Relaxed structures from a DFT study of Co on Zr's site in free-standing monolayer 1T-ZrS2

They can include metastable forms and reference structures, such as a clean host or a free molecule. Learned potentials proposed many of the starting structures, and made any amorphous part.

A slab (CoS72Zr35, charge -1, net moment 2 μB), relaxed in r2SCAN+rVV10:
108
Lattice="22.0701 0 0 -11.035 19.1132 0 0 0 19" pbc="T T F"
S 1.85 1.071 7.874
S 5.567 1.065 7.947
S 3.706 4.29 7.95
S 9.212 1.049 8.034
S 11.058 4.248 8.028
S -0.051 4.254 8.003
S 7.387 4.266 7.986
S 12.889 7.442 8.039
S 5.514 7.454 8.035
S 9.207 7.454 8.028
S -7.377 16.942 8.001
S 12.895 1.046 8.071
S 16.617 1.008 8.139
S 14.734 4.234 8.054
S 18.414 4.211 8.066
S -1.837 7.43 8.07
S 1.826 7.441 8.054
S 16.572 7.431 8.058
S -3.673 10.622 8.077
S -0.006 10.622 8.087
S 3.67 10.635 8.085
S 7.353 10.645 8.072
S 11.033 10.643 8.054
S 14.72 10.638 8.059
S -5.52 13.808 8.07
S -1.839 13.798 8.087
S 1.839 13.805 8.112
S 5.509 13.831 8.129
S 12.853 13.842 8.065
S 9.181 13.886 8.138
S -3.679 16.975 8.053
S 0.01 16.975 8.084
S 3.697 16.97 8.13
S 20.335 0.923 8.204
S 7.366 16.995 8.211
S 10.963 17.152 8.206
Zr 3.609 0.043 9.278
Zr 1.841 3.106 9.281
Zr 5.511 3.183 9.384
Zr 9.197 3.183 9.446
Zr 7.356 6.374 9.446
Zr 7.332 -0.001 9.47
Zr 11.035 0 9.501
Zr 14.739 0.003 9.533
Zr -1.779 3.082 9.505
Zr 12.888 3.183 9.489
Zr 16.585 3.161 9.494
Zr -3.655 6.333 9.5
Zr 0.007 6.329 9.509
Zr 3.664 6.352 9.473
Zr 11.041 6.375 9.463
Zr 14.73 6.367 9.481
Zr -1.843 9.541 9.525
Zr 1.834 9.543 9.513
Zr -5.517 9.557 9.501
Zr 5.517 9.557 9.502
Zr 9.201 9.571 9.49
Zr 12.878 9.574 9.479
Zr -3.695 12.749 9.523
Zr -0.006 12.739 9.541
Zr -7.378 12.781 9.502
Zr 7.372 12.763 9.531
Zr 11.029 12.785 9.494
Zr -1.854 15.931 9.514
Zr -5.552 15.957 9.507
Zr 12.814 16.029 9.502
Co 11.028 19.111 9.504
Zr 3.68 12.74 9.557
Zr 1.837 15.931 9.556
Zr 5.522 15.931 9.617
Zr 9.191 16.011 9.718
Zr 7.425 19.074 9.716
S 0.074 1.96 10.798
S 3.671 2.117 10.788
S -9.303 18.195 10.794
S 7.338 2.144 10.872
S 11.025 2.139 10.918
S 14.714 2.14 10.95
S 1.854 5.227 10.864
S -1.818 5.274 10.938
S 5.526 5.283 10.873
S 9.196 5.309 10.891
S 12.875 5.316 10.916
S 16.554 5.305 10.933
S -3.686 8.477 10.944
S 0.002 8.471 10.949
S 3.683 8.47 10.932
S 7.365 8.479 10.918
S 11.041 8.493 10.916
S 14.708 8.492 10.926
S -5.537 11.684 10.944
S 9.209 11.674 10.95
S 12.872 11.684 10.933
S -7.378 14.904 10.938
S -3.699 14.881 10.949
S -5.583 18.108 10.862
S -1.86 18.069 10.931
S 18.412 2.169 11
S -1.854 11.673 10.965
S 1.828 11.661 10.975
S 5.521 11.661 10.968
S 3.649 14.85 11.016
S -0.023 14.867 10.975
S 11.085 14.861 11
S 1.823 18.065 10.968
S 7.33 14.826 11.053
S 9.183 18.046 11.126
S 5.47 18.05 11.052

A slab (CoS72Zr35, charge -1, net moment 4 μB), relaxed in r2SCAN+rVV10:
108
Lattice="22.0701 0 0 -11.035 19.1132 0 0 0 19" pbc="T T F"
S 5.512 1.051 8.035
S 3.666 4.247 8.034
S 7.357 4.247 8.027
S 11.038 4.243 8.033
S 14.719 4.244 8.036
S 5.506 7.439 8.05
S 9.194 7.437 8.032
S 12.88 7.437 8.035
S 11.035 10.625 8.036
S 1.785 1.03 8.057
S 9.195 1.049 8.051
S 12.881 1.048 8.057
S 16.572 1.041 8.063
S 20.301 1.004 8.099
S 18.415 4.234 8.051
S -0.009 4.253 8.055
S -1.829 7.432 8.079
S 1.826 7.435 8.075
S 16.568 7.435 8.055
S -3.67 10.623 8.078
S -0.001 10.62 8.09
S 3.669 10.625 8.079
S 7.348 10.631 8.056
S 14.722 10.632 8.055
S -5.513 13.814 8.079
S -1.838 13.803 8.09
S 1.838 13.803 8.093
S 5.511 13.816 8.086
S 9.188 13.831 8.063
S 12.874 13.832 8.051
S -7.356 16.978 8.055
S -3.683 16.977 8.076
S 0.001 16.978 8.08
S 3.686 16.978 8.087
S 7.358 16.989 8.085
S 11.02 17.08 8.098
Zr 3.598 0.006 9.465
Zr 7.328 0 9.495
Zr 11.035 0 9.501
Zr 14.743 0 9.507
Zr -1.797 3.111 9.498
Zr 1.803 3.113 9.466
Zr 5.495 3.173 9.452
Zr 9.189 3.18 9.469
Zr 12.882 3.18 9.475
Zr 16.576 3.169 9.464
Zr -3.662 6.343 9.5
Zr 0.003 6.341 9.535
Zr 3.664 6.346 9.493
Zr 7.349 6.368 9.468
Zr 11.036 6.372 9.466
Zr 14.723 6.367 9.475
Zr -1.84 9.546 9.526
Zr 1.84 9.546 9.526
Zr -5.517 9.556 9.5
Zr 5.517 9.556 9.5
Zr 9.195 9.566 9.473
Zr 12.875 9.568 9.475
Zr -3.688 12.747 9.526
Zr -0.001 12.741 9.535
Zr 3.686 12.745 9.531
Zr -7.372 12.768 9.5
Zr 7.371 12.767 9.505
Zr 11.031 12.772 9.465
Zr -5.541 15.946 9.535
Zr -1.848 15.933 9.527
Zr 1.845 15.933 9.532
Zr 5.538 15.94 9.547
Zr -9.238 15.998 9.499
Zr 9.229 16 9.534
Co -11.032 19.109 9.501
Zr 7.436 19.109 9.531
S 0.014 2.034 10.899
S 3.678 2.123 10.914
S 7.349 2.135 10.914
S 11.034 2.136 10.922
S 14.718 2.136 10.925
S 18.391 2.134 10.943
S -1.839 5.282 10.948
S 1.847 5.281 10.936
S 5.523 5.297 10.913
S 9.197 5.31 10.907
S 12.873 5.311 10.911
S 16.548 5.299 10.921
S -3.688 8.482 10.946
S 3.687 8.482 10.943
S 7.366 8.488 10.921
S 11.035 8.493 10.911
S 14.705 8.49 10.923
S -5.534 11.68 10.946
S 5.529 11.674 10.949
S 9.208 11.678 10.924
S 12.863 11.682 10.921
S -7.382 14.881 10.948
S 11.045 14.86 10.943
S -9.266 18.109 10.9
S -5.538 18.072 10.936
S -1.846 18.066 10.944
S 9.251 18.083 10.941
S 0 8.488 10.965
S -1.846 11.677 10.966
S 1.841 11.676 10.968
S -3.685 14.869 10.965
S -0.003 14.87 10.968
S 3.679 14.866 10.973
S 7.37 14.865 10.964
S 1.84 18.064 10.95
S 5.524 18.062 10.965

A slab (CoS72Zr35, charge -1), relaxed in HSE06:
108
Lattice="22.0655 0 0 -11.0328 19.1093 0 0 0 19" pbc="T T F"
S 7.347 4.242 8.024
S 11.033 4.237 8.02
S 14.719 4.242 8.023
S 9.186 7.436 8.02
S 12.88 7.436 8.02
S 11.033 10.625 8.022
S 1.676 0.969 8.141
S 5.484 1.037 8.052
S 9.185 1.039 8.057
S 12.88 1.039 8.057
S 16.583 1.036 8.053
S 20.388 0.969 8.142
S 0.001 4.25 8.086
S 3.638 4.23 8.055
S 18.428 4.23 8.054
S -1.819 7.429 8.104
S 1.82 7.429 8.104
S 5.492 7.434 8.057
S 16.574 7.435 8.057
S -3.662 10.625 8.1
S 0 10.618 8.12
S 3.662 10.624 8.1
S 7.34 10.635 8.055
S 14.726 10.635 8.056
S -5.507 13.818 8.102
S -1.836 13.8 8.12
S 1.836 13.8 8.119
S 5.508 13.819 8.101
S 9.189 13.844 8.051
S 12.877 13.844 8.051
S -7.351 16.984 8.081
S -3.688 16.97 8.103
S 0 16.969 8.1
S 3.688 16.971 8.102
S 7.352 16.984 8.083
S 11.032 17.176 8.141
Zr 5.483 3.166 9.444
Zr 16.581 3.167 9.442
Zr 11.033 6.37 9.439
Zr 11.032 12.778 9.44
Co -0.001 0.001 9.501
Zr 3.571 -0.001 9.5
Zr 7.318 0 9.5
Zr 11.033 0 9.501
Zr 14.748 0 9.501
Zr 18.494 0.001 9.503
Zr -1.784 3.091 9.506
Zr 1.785 3.093 9.506
Zr 9.183 3.179 9.455
Zr 12.882 3.178 9.454
Zr -3.658 6.336 9.502
Zr 3.659 6.337 9.502
Zr 7.344 6.364 9.455
Zr 14.721 6.364 9.454
Zr -1.84 9.542 9.547
Zr 1.839 9.542 9.547
Zr -5.516 9.554 9.5
Zr 5.516 9.555 9.501
Zr 9.194 9.567 9.453
Zr 12.872 9.568 9.453
Zr -3.688 12.745 9.546
Zr 3.689 12.745 9.546
Zr -7.373 12.772 9.499
Zr 7.375 12.772 9.498
Zr -1.849 15.931 9.547
Zr 1.849 15.931 9.546
Zr -9.248 16.016 9.501
Zr 9.245 16.019 9.505
Zr 0 6.332 9.564
Zr 0 12.739 9.56
Zr -5.549 15.943 9.56
Zr 5.548 15.944 9.56
S 0 1.935 10.866
S 3.683 2.124 10.923
S 7.346 2.138 10.9
S 11.033 2.141 10.901
S 14.72 2.139 10.899
S 18.384 2.125 10.923
S 5.525 5.292 10.9
S 9.197 5.31 10.881
S 12.869 5.31 10.88
S 16.54 5.291 10.899
S -3.693 8.474 10.945
S 3.693 8.474 10.945
S 7.371 8.485 10.901
S 11.033 8.491 10.88
S 14.695 8.484 10.9
S -5.541 11.675 10.944
S 5.541 11.675 10.943
S 9.212 11.679 10.897
S 12.853 11.679 10.897
S -7.394 14.879 10.949
S 7.394 14.878 10.95
S 11.033 14.858 10.921
S -9.358 18.143 10.86
S -5.55 18.073 10.949
S -1.848 18.07 10.945
S 1.848 18.07 10.944
S 9.356 18.141 10.864
S -1.845 5.267 10.953
S 1.845 5.267 10.953
S 0 8.485 10.98
S -1.846 11.674 10.98
S 1.847 11.674 10.98
S -3.685 14.867 10.978
S 0 14.872 10.98
S 3.685 14.867 10.978
S 5.549 18.073 10.951

A slab (CoS72Zr35, charge -1, net moment 2 μB), relaxed in HSE06:
108
Lattice="22.0655 0 0 -11.0328 19.1093 0 0 0 19" pbc="T T F"
S 1.869 1.08 7.877
S 9.213 1.05 8.039
S 5.571 1.066 7.95
S 11.058 4.248 8.036
S -0.051 4.253 8.006
S 3.708 4.292 7.951
S 7.389 4.266 7.99
S 12.887 7.44 8.049
S 5.516 7.454 8.039
S 9.208 7.452 8.036
S -7.376 16.938 8.005
S 12.891 1.047 8.08
S 16.608 1.009 8.149
S 14.73 4.234 8.065
S 18.404 4.211 8.073
S -1.839 7.428 8.071
S 1.827 7.44 8.054
S 16.566 7.428 8.065
S -3.674 10.619 8.079
S -0.006 10.619 8.088
S 3.67 10.633 8.089
S 7.352 10.642 8.079
S 11.032 10.64 8.064
S 14.716 10.633 8.066
S -5.52 13.803 8.072
S -1.84 13.795 8.088
S 1.84 13.802 8.115
S 5.508 13.827 8.137
S 12.849 13.834 8.074
S 9.177 13.879 8.15
S -3.676 16.972 8.054
S 0.011 16.972 8.088
S 3.695 16.967 8.137
S 20.31 0.929 8.202
S 7.359 16.988 8.22
S 10.959 17.127 8.206
Zr 3.616 0.045 9.279
Zr 1.845 3.109 9.281
Zr 5.514 3.185 9.379
Zr 9.197 3.183 9.444
Zr 7.355 6.374 9.444
Co 0 0.003 9.497
Zr 7.333 -0.001 9.466
Zr 11.033 0 9.501
Zr 14.733 0.003 9.534
Zr -1.781 3.083 9.501
Zr 12.885 3.183 9.492
Zr 16.581 3.16 9.501
Zr -3.655 6.331 9.499
Zr 0.006 6.329 9.5
Zr 3.664 6.351 9.465
Zr 11.04 6.374 9.466
Zr 14.727 6.366 9.482
Zr -1.843 9.538 9.518
Zr 1.833 9.542 9.509
Zr -5.516 9.555 9.5
Zr 5.516 9.555 9.501
Zr 9.2 9.568 9.491
Zr 12.876 9.573 9.482
Zr -3.694 12.744 9.518
Zr -0.007 12.736 9.533
Zr -7.377 12.778 9.5
Zr 7.368 12.758 9.534
Zr 11.026 12.781 9.501
Zr -1.853 15.926 9.509
Zr -9.252 16.024 9.502
Zr -5.549 15.951 9.499
Zr 3.678 12.735 9.555
Zr 1.835 15.927 9.555
Zr 5.517 15.925 9.62
Zr 9.186 16.002 9.72
Zr 7.417 19.066 9.716
S 0.075 1.984 10.796
S 3.674 2.121 10.778
S -5.577 18.101 10.85
S -9.279 18.184 10.794
S 7.337 2.143 10.862
S 11.022 2.138 10.912
S 14.709 2.138 10.946
S 1.855 5.23 10.85
S -1.817 5.277 10.927
S 5.525 5.283 10.862
S 9.193 5.308 10.884
S 12.872 5.315 10.912
S 16.552 5.307 10.929
S -3.683 8.477 10.934
S 0.001 8.469 10.936
S 3.68 8.468 10.921
S 7.363 8.477 10.911
S 11.038 8.491 10.912
S 14.707 8.491 10.921
S -5.533 11.682 10.934
S 9.206 11.669 10.946
S 12.872 11.682 10.928
S -7.371 14.899 10.928
S -3.698 14.876 10.935
S -1.859 18.063 10.921
S 18.408 2.17 10.994
S -1.854 11.67 10.951
S 1.825 11.658 10.963
S 5.517 11.656 10.961
S 3.644 14.844 11.009
S 7.324 14.819 11.049
S -0.025 14.862 10.963
S 11.084 14.856 10.995
S 5.463 18.044 11.047
S 1.819 18.06 10.961
S 9.161 18.03 11.123

A slab (CoS72Zr35, charge -1, net moment 4 μB), relaxed in HSE06:
108
Lattice="22.0655 0 0 -11.0328 19.1093 0 0 0 19" pbc="T T F"
S 3.675 4.249 8.033
S 7.358 4.246 8.034
S 11.034 4.244 8.04
S 14.71 4.246 8.038
S 18.389 4.248 8.036
S 0 4.257 8.032
S 9.192 7.439 8.041
S 12.875 7.438 8.042
S 1.794 1.017 8.065
S 5.508 1.042 8.053
S 9.193 1.048 8.06
S 12.875 1.048 8.064
S 16.556 1.043 8.058
S 20.271 1.017 8.065
S -1.831 7.433 8.076
S 1.831 7.434 8.076
S 5.505 7.438 8.057
S 16.561 7.437 8.058
S -3.67 10.623 8.083
S 0 10.619 8.093
S 3.67 10.624 8.085
S 7.348 10.631 8.066
S 11.033 10.628 8.051
S 14.717 10.629 8.064
S -5.511 13.811 8.091
S -1.837 13.799 8.098
S 1.839 13.8 8.101
S 5.512 13.813 8.097
S 9.192 13.838 8.086
S 12.872 13.84 8.085
S -7.362 16.972 8.091
S -3.682 16.973 8.088
S 0.001 16.974 8.088
S 3.684 16.973 8.094
S 7.361 16.972 8.093
S 11.033 17.074 8.14
Zr 1.811 3.11 9.434
Zr 20.255 3.108 9.434
Co 0.001 -0.001 9.501
Zr 3.604 0 9.5
Zr 7.329 0 9.498
Zr 11.033 0 9.502
Zr 14.737 0 9.505
Zr 18.462 0 9.501
Zr 5.497 3.17 9.453
Zr 9.188 3.18 9.471
Zr 12.878 3.18 9.473
Zr 16.568 3.171 9.459
Zr -3.661 6.344 9.496
Zr 0 6.337 9.52
Zr 3.662 6.344 9.493
Zr 7.347 6.367 9.468
Zr 11.033 6.371 9.468
Zr 14.719 6.367 9.47
Zr -1.839 9.543 9.52
Zr 1.839 9.543 9.52
Zr -5.516 9.554 9.499
Zr 5.516 9.554 9.5
Zr 9.194 9.565 9.479
Zr 12.872 9.566 9.479
Zr -3.686 12.742 9.529
Zr 0 12.738 9.534
Zr 3.686 12.742 9.533
Zr -7.37 12.764 9.503
Zr 7.371 12.764 9.508
Zr 11.033 12.771 9.48
Zr -5.535 15.939 9.541
Zr -1.845 15.928 9.529
Zr 1.845 15.929 9.533
Zr 5.535 15.939 9.55
Zr -9.222 15.998 9.565
Zr 9.221 15.999 9.564
S 0.001 2.036 10.86
S 3.672 2.137 10.907
S 7.349 2.136 10.909
S 11.032 2.136 10.916
S 14.716 2.137 10.915
S 18.396 2.137 10.909
S -1.839 5.27 10.914
S 1.84 5.27 10.914
S 5.522 5.296 10.905
S 9.194 5.31 10.901
S 12.871 5.31 10.903
S 16.544 5.298 10.909
S -3.685 8.48 10.935
S 0 8.48 10.948
S 3.685 8.479 10.934
S 7.363 8.485 10.915
S 11.033 8.491 10.908
S 14.703 8.486 10.916
S -5.528 11.672 10.941
S 5.528 11.671 10.944
S 9.203 11.675 10.925
S 12.865 11.675 10.923
S -9.237 18.092 10.935
S -5.524 18.065 10.943
S -1.842 18.06 10.94
S 1.84 18.06 10.943
S 5.526 18.066 10.949
S 9.238 18.092 10.936
S -1.842 11.67 10.958
S 1.841 11.67 10.959
S -7.357 14.861 10.964
S -3.677 14.863 10.962
S -0.001 14.864 10.963
S 3.676 14.862 10.968
S 7.36 14.861 10.968
S 11.033 14.851 10.967

A slab (CoS72Zr35, charge -2, net moment 3 μB), relaxed in r2SCAN+rVV10:
108
Lattice="22.0701 0 0 -11.035 19.1132 0 0 0 19" pbc="T T F"
S 5.515 1.047 8.045
S 9.196 1.046 8.049
S 12.876 1.046 8.05
S 16.557 1.046 8.047
S 7.357 4.248 8.021
S 11.036 4.242 8.021
S 14.715 4.247 8.022
S 3.663 4.253 8.046
S 18.408 4.253 8.048
S 9.191 7.436 8.021
S 12.88 7.436 8.021
S 7.343 10.627 8.05
S 11.036 10.619 8.021
S 9.184 13.814 8.046
S 12.887 13.815 8.046
S 1.815 1.049 8.063
S 20.256 1.048 8.066
S 0 4.259 8.067
S -1.823 7.439 8.086
S 1.823 7.439 8.086
S 5.503 7.441 8.05
S 16.568 7.441 8.05
S -3.664 10.627 8.083
S 0.001 10.622 8.101
S 3.665 10.626 8.083
S 14.728 10.627 8.05
S -5.504 13.815 8.085
S -1.836 13.802 8.1
S 1.836 13.803 8.1
S 5.505 13.816 8.085
S -7.347 16.984 8.066
S -3.681 16.973 8.085
S 0.001 16.974 8.082
S 3.682 16.973 8.085
S 7.347 16.985 8.067
S 11.035 17.018 8.064
Zr 5.483 3.165 9.444
Zr 16.586 3.167 9.446
Zr 11.034 12.782 9.445
Co 0.001 0.001 9.502
Zr 3.558 0 9.499
Zr 7.314 0 9.499
Zr 11.035 0 9.499
Zr 14.757 0 9.5
Zr 18.511 0.001 9.502
Zr -1.779 3.083 9.502
Zr 1.78 3.083 9.501
Zr 9.185 3.177 9.461
Zr 12.885 3.177 9.463
Zr -3.656 6.334 9.501
Zr 3.658 6.334 9.5
Zr 7.344 6.366 9.463
Zr 11.036 6.372 9.452
Zr 14.727 6.367 9.462
Zr -1.841 9.543 9.537
Zr 1.842 9.543 9.538
Zr -5.517 9.557 9.5
Zr 5.518 9.557 9.5
Zr 9.194 9.57 9.462
Zr 12.877 9.572 9.463
Zr -3.691 12.748 9.538
Zr 0 12.742 9.547
Zr 3.692 12.748 9.537
Zr -7.378 12.781 9.5
Zr 7.378 12.78 9.499
Zr -1.85 15.937 9.537
Zr 1.85 15.937 9.537
Zr -9.257 16.03 9.5
Zr 9.254 16.031 9.501
Zr 0.001 6.332 9.556
Zr -5.552 15.948 9.554
Zr 5.551 15.948 9.555
S 0.001 2.096 10.938
S 3.689 2.129 10.934
S 7.354 2.141 10.914
S 11.035 2.14 10.916
S 14.716 2.141 10.915
S 18.382 2.13 10.935
S 5.531 5.299 10.915
S 9.2 5.311 10.899
S 12.871 5.312 10.899
S 16.54 5.299 10.915
S 7.371 8.487 10.917
S 11.035 8.491 10.899
S 14.7 8.487 10.917
S -5.532 11.673 10.95
S 5.532 11.673 10.95
S 9.212 11.675 10.914
S 12.858 11.675 10.915
S 11.036 14.855 10.934
S -9.22 18.066 10.937
S -1.84 18.068 10.949
S 1.84 18.068 10.95
S 9.22 18.065 10.938
S -1.851 5.3 10.955
S 1.852 5.3 10.955
S -3.692 8.487 10.95
S 0 8.495 10.979
S 3.693 8.486 10.95
S -1.844 11.678 10.978
S 1.844 11.678 10.978
S -7.371 14.861 10.954
S -3.679 14.867 10.978
S 0 14.872 10.978
S 3.679 14.866 10.978
S 7.372 14.86 10.954
S -5.52 18.068 10.953
S 5.52 18.067 10.955

A slab (CoS72Zr35, charge -2, net moment 1 μB), relaxed in r2SCAN+rVV10:
108
Lattice="22.0701 0 0 -11.035 19.1132 0 0 0 19" pbc="T T F"
S 1.974 1.14 7.82
S 5.586 1.069 7.992
S -0.036 4.253 8.009
S 3.719 4.304 7.991
S 7.396 4.27 8.036
S -7.37 16.956 8.01
S 20.29 0.9 8.149
S 9.218 1.048 8.09
S 12.89 1.039 8.126
S 11.056 4.245 8.075
S 14.724 4.231 8.079
S 18.405 4.211 8.063
S -1.829 7.433 8.09
S 1.833 7.445 8.098
S 12.883 7.438 8.067
S 16.567 7.431 8.074
S 5.517 7.459 8.09
S 9.204 7.452 8.075
S -3.668 10.624 8.104
S 0.001 10.625 8.136
S 3.671 10.637 8.145
S 7.344 10.644 8.125
S 11.026 10.636 8.079
S 14.719 10.632 8.074
S -5.512 13.812 8.09
S -1.833 13.802 8.136
S 12.85 13.834 8.063
S -3.671 16.978 8.097
S 0.012 16.973 8.145
S 10.926 17.122 8.15
S 16.585 1.005 8.153
S 1.841 13.805 8.175
S 5.502 13.829 8.19
S 9.163 13.86 8.153
S 3.692 16.963 8.19
S 7.342 16.98 8.215
Zr 3.569 0.046 9.314
Zr 1.826 3.071 9.313
Zr 5.503 3.177 9.416
Zr 7.319 0.001 9.52
Zr 20.322 3.021 9.484
Zr 16.603 3.149 9.499
Zr 9.196 3.18 9.499
Zr 12.895 3.176 9.53
Zr 0.004 6.308 9.537
Zr 3.661 6.339 9.521
Zr 18.424 6.311 9.506
Zr 7.353 6.374 9.499
Zr 11.044 6.376 9.505
Zr 14.736 6.362 9.501
Zr -5.518 9.556 9.519
Zr 9.198 9.579 9.529
Zr 12.878 9.581 9.501
Zr 11.028 12.805 9.5
Zr 14.678 12.799 9.506
Zr -5.571 15.964 9.536
Zr 12.778 16.086 9.484
Zr 11.04 0 9.561
Zr -1.845 9.532 9.557
Zr 1.835 9.536 9.569
Zr 5.52 9.561 9.561
Zr -3.703 12.75 9.557
Zr -0.007 12.738 9.596
Zr 3.687 12.743 9.623
Zr 7.38 12.787 9.591
Zr -1.859 15.935 9.57
Zr 1.844 15.935 9.623
Co 10.807 18.982 9.594
Zr 3.73 19.111 9.592
Zr 5.543 15.942 9.686
Zr 9.235 16.059 9.682
Zr 7.489 19.082 9.683
S 0.053 1.912 10.782
S 3.67 2.119 10.83
S -9.354 18.202 10.782
S 7.337 2.147 10.923
S 1.846 5.218 10.898
S -1.825 5.251 10.937
S 5.528 5.28 10.923
S 9.202 5.313 10.942
S 16.561 5.301 10.946
S 14.709 8.492 10.947
S 12.871 11.692 10.946
S -7.4 14.907 10.938
S -5.593 18.103 10.898
S 11.032 2.144 10.973
S 14.728 2.15 10.987
S 18.426 2.16 11
S 12.883 5.32 10.951
S -3.692 8.466 10.961
S -0.008 8.457 10.986
S 3.681 8.466 10.987
S 7.373 8.482 10.972
S 11.049 8.498 10.951
S -5.549 11.683 10.961
S -1.866 11.665 11.004
S 1.822 11.656 11.033
S 5.524 11.659 11.03
S 9.226 11.68 10.987
S -3.715 14.877 10.985
S -0.029 14.864 11.033
S 11.084 14.877 11
S -1.863 18.068 10.986
S 1.824 18.067 11.03
S 7.354 14.837 11.086
S 3.651 14.85 11.081
S 5.491 18.063 11.086
S 9.15 18.025 11.18

A slab (CoS72Zr35, charge -2, net moment 3 μB), relaxed in HSE06:
108
Lattice="22.0655 0 0 -11.0328 19.1093 0 0 0 19" pbc="T T F"
S 16.546 1.046 8.049
S 7.355 4.247 8.022
S 11.032 4.24 8.019
S 14.71 4.247 8.02
S 9.188 7.435 8.021
S 12.877 7.435 8.02
S 11.033 10.616 8.023
S 5.519 1.046 8.052
S 9.195 1.044 8.053
S 12.87 1.044 8.052
S 1.84 1.062 8.061
S 20.226 1.063 8.059
S 0.001 4.262 8.073
S 3.665 4.258 8.053
S 18.401 4.258 8.05
S -1.822 7.441 8.095
S 1.823 7.44 8.097
S 5.501 7.441 8.057
S 16.564 7.442 8.053
S -3.662 10.626 8.095
S 0 10.622 8.117
S 3.662 10.625 8.096
S 7.339 10.624 8.056
S 14.726 10.624 8.054
S -5.5 13.811 8.096
S -1.834 13.798 8.116
S 1.834 13.798 8.116
S 5.5 13.811 8.095
S 9.179 13.805 8.052
S 12.887 13.807 8.052
S -7.342 16.979 8.073
S -3.678 16.967 8.095
S 0 16.968 8.093
S 3.678 16.967 8.093
S 7.342 16.978 8.071
S 11.033 16.985 8.06
Zr 5.484 3.166 9.442
Zr 16.581 3.167 9.44
Zr 11.033 6.37 9.443
Zr 11.032 12.777 9.443
Co 0 0 9.495
Zr 3.564 -0.001 9.5
Zr 7.314 0 9.499
Zr 11.033 0 9.498
Zr 14.752 0 9.496
Zr 18.501 0 9.497
Zr -1.781 3.086 9.498
Zr 1.781 3.086 9.5
Zr 9.183 3.177 9.454
Zr 12.882 3.176 9.453
Zr -3.656 6.334 9.499
Zr 3.657 6.333 9.502
Zr 7.342 6.365 9.457
Zr 14.723 6.365 9.453
Zr -1.841 9.541 9.545
Zr 1.841 9.541 9.546
Zr -5.516 9.555 9.5
Zr 5.516 9.555 9.502
Zr 9.192 9.568 9.456
Zr 12.874 9.569 9.455
Zr -3.69 12.744 9.545
Zr 3.69 12.744 9.545
Zr -7.376 12.776 9.5
Zr 7.376 12.775 9.5
Zr -1.849 15.933 9.544
Zr 1.849 15.933 9.544
Zr -9.252 16.023 9.499
Zr 9.25 16.024 9.498
Zr 0 6.332 9.557
Zr 0 12.739 9.558
Zr -5.549 15.943 9.557
Zr 5.548 15.943 9.555
S -0.001 2.125 10.938
S 3.691 2.131 10.926
S 7.355 2.142 10.904
S 11.033 2.141 10.904
S 14.711 2.142 10.901
S 18.374 2.131 10.923
S -1.855 5.302 10.947
S 1.853 5.303 10.949
S 5.533 5.297 10.905
S 9.199 5.31 10.884
S 12.867 5.31 10.883
S 16.533 5.297 10.902
S -3.694 8.485 10.945
S 3.694 8.485 10.948
S 7.371 8.484 10.907
S 11.033 8.488 10.884
S 14.695 8.483 10.905
S -5.532 11.668 10.945
S 5.532 11.669 10.947
S 9.211 11.669 10.905
S 12.855 11.669 10.904
S 11.032 14.848 10.925
S -7.367 14.852 10.947
S 7.368 14.853 10.946
S -9.193 18.047 10.938
S 9.192 18.047 10.936
S -5.514 18.064 10.947
S -1.837 18.066 10.944
S 1.838 18.066 10.943
S 5.513 18.064 10.945
S 0 8.493 10.978
S -1.845 11.675 10.981
S 1.845 11.675 10.981
S -3.678 14.863 10.977
S 0 14.87 10.98
S 3.678 14.864 10.977
